First-principles data

1. MgZnO2 (space group Pmc21), Mo on Zn's site, an ordered alloy, in the growth that favours it most, with chemical potentials relative to the elements of -0.15 eV for Mo and -0.05 eV for Zn: r2SCAN with HSE06 band edges (remark: the host itself is unstable; the chemical potentials are unsure; an unsure finite-size correction; not checked against measurements) formation energy in the +4 charge state with the Fermi level at the valence band maximum -5.41 eV, formation energy in the +3 charge state with the Fermi level at the valence band maximum -4.99 eV, formation energy in the +2 charge state with the Fermi level at the valence band maximum -3.65 eV, formation energy (EF = Eg/2) 0.22 eV
2. normal spinel magnesium aluminium oxide, Pᵢ center, at the chemical-potential limit giving the lowest formation energy, Δμ(P) = 0 eV (elemental reference): r2SCAN with HSE06 band edges (remark: a lower state may be missing; an unsure finite-size correction; not checked against measurements) formation energy in the +3 charge state with the Fermi level at the valence band maximum -3.67 eV